Calculated properties

With PBEsol, we obtain for B7N3As2Sb2 [R3m] a formation energy from the elements of 0.40 eV/atom.
Calculations on tetragonal PdPt₅ [P4/mmm] with PET-OMat-S (machine-learned potential) yield a formation energy from the elements of -0.02 eV/atom.
With PET-OMat-S (machine-learned potential), we obtain for tetragonal Li₂IrIn [I4/mmm] a formation energy from the elements of -0.20 eV/atom.
With optB88-vdW, we obtain for HfTiFe4 [P-3m1] (remark: doubtful: it includes the strain energy of another functional's geometry) a formation energy from the elements of -0.30 eV/atom.
Calculations on MnFe5Pd2 [I4/mmm] with LAK (remark: doubtful: it includes the strain energy of another functional's geometry) yield a formation energy from the elements of 0.08 eV/atom.
With WC, we obtain for trigonal TiRu₂VN₄ [P3m1] (remark: doubtful: it includes the strain energy of another functional's geometry) a formation energy from the elements of -0.69 eV/atom.
With SevenNet-l3i5 (machine-learned potential), we obtain for Rh3Cu7 [Cm] a formation energy from the elements of 0.05 eV/atom.
Calculations on AlZr₂C MAX phase with SevenNet-0 (machine-learned potential) yield a formation energy from the elements of -0.68 eV/atom.
With HSE06, we obtain for Nb4Zn3 [P6/mmm] a formation energy from the elements of -0.14 eV/atom.
Calculations on monoclinic Sn₇C [Pm] with HSE06 (remark: doubtful: it includes the strain energy of another functional's geometry) yield a formation energy from the elements of 0.44 eV/atom.
With PBEsol, we obtain for trigonal Mo₆Ta₂Ti [P3̄1m] a formation energy from the elements of -0.12 eV/atom.
Calculations on rhombohedral Mo₂Ti₂HfN₅ [R3m] with r2SCAN+SOC (remark: doubtful: it includes the strain energy of another functional's geometry) yield a formation energy from the elements of -1.22 eV/atom.